First-principles data

Ti$_{5}$NbC$_{3}$ (space group C2/m) by r²SCAN → single-crystal elastic constant C44 99.0 GPa, single-crystal elastic constant C55 147 GPa, single-crystal elastic constant C66 94.9 GPa, single-crystal elastic constant C15 -8.5 GPa, single-crystal elastic constant C25 11.3 GPa, single-crystal elastic constant C35 -0.7 GPa